Calculated properties

AgLaPd2Al2 (P-3m1) by DFT-r2SCAN → energy of formation -0.69 eV per atom
niobium diarsenide (C2/m) by MACE-MPA-0 (machine-learned potential) → energy of formation -0.55 eV per atom
Ag₂GeTe₄Zn (I4̄) by PET-OMat-S (machine-learned potential) → energy of formation -0.20 eV per atom
B₃V₂ (Cmcm) by DFT-PBEsol → energy of formation -0.86 eV per atom [experiment: formation enthalpy -345.18 kJ/mol (298 K)]
AlB2-type tantalum diboride by PET-OMAD-S (machine-learned potential) → energy of formation -0.72 eV per atom [experiment: formation enthalpy -209.3 kJ/mol (298 K)]
CaCu₂Sn₂ (C2/m) by optPBE-vdW (remark: doubtful: it includes the strain energy of another functional's geometry) → energy of formation -0.31 eV per atom
Ir₂Rh₂Y₃Zr (P4mm), m/n superlattice, m = 2, n = 2 by optB88-vdW (remark: doubtful: it includes the strain energy of another functional's geometry) → energy of formation -0.92 eV per atom
PtRh₂Ti₄ (R3̄m) by DFT-PBEsol → energy of formation -0.60 eV per atom
Sr4BiSbBr2 (P2/m), 1 + 1 superlattice by DFT-HSE06 → energy of formation -1.58 eV per atom
AgHf₂MgPd₂Zr₂ (P4mm), m/n superlattice, m = 1, n = 1 by DFT-r2SCAN → energy of formation -0.42 eV per atom
CoGeSi (P4/nbm), m/n superlattice, m = 2, n = 2 by SevenNet-l3i5 (machine-learned potential) → energy of formation -0.25 eV per atom
Cu₅Sn (R32) by LAK (remark: doubtful: it includes the strain energy of another functional's geometry) → energy of formation 0.09 eV per atom
Ag₂AsPSn (P2/m), m/n superlattice, m = 1, n = 1 by DFT-PBEsol → energy of formation 0.10 eV per atom
CGeSi (I4̄m2) by DFT-HSE06 (remark: doubtful: it includes the strain energy of another functional's geometry) → energy of formation 0.36 eV per atom
Ca2MoWO8 (P2/c), 2 + 2 superlattice by SCAN (remark: doubtful: it includes the strain energy of another functional's geometry) → energy of formation -2.84 eV per atom
Cu₂In₂PdPtZr₂ (Pmmm), m/n superlattice, m = 2, n = 2 by DFT-r2SCAN → energy of formation -0.57 eV per atom
Mo2RhCu5 (Amm2) by DFT-r2SCAN → energy of formation 0.26 eV per atom
AlCr₂Fe (Immm) by SevenNet-0 (machine-learned potential) → energy of formation -0.20 eV per atom
FeMnNi₃Pt (Pmmm), m/n superlattice, m = 1, n = 1 by DFT-PBEsol → energy of formation 0.00 eV per atom
ordered Mg₀.₇₅Zn₀.₂₅S (P4̄3m) by DFT-HSE06 → energy of formation -1.39 eV per atom
RhTi₄Zn (P4/mmm), m/n superlattice, m = 1, n = 1 by DFT-PBEsol → energy of formation -0.40 eV per atom
cubic perovskite barium metaplumbate by DFT-PBEsol → energy of formation -1.75 eV per atom
Ga₂Pt₄VZr (P3̄m1), m/n superlattice, m = 2, n = 2 by DFT-r2SCAN → energy of formation -0.79 eV per atom
CoCuF4 (Cmmm), 1 + 1 superlattice by DFT (LDA) (remark: doubtful: it includes the strain energy of another functional's geometry) → energy of formation -1.67 eV per atom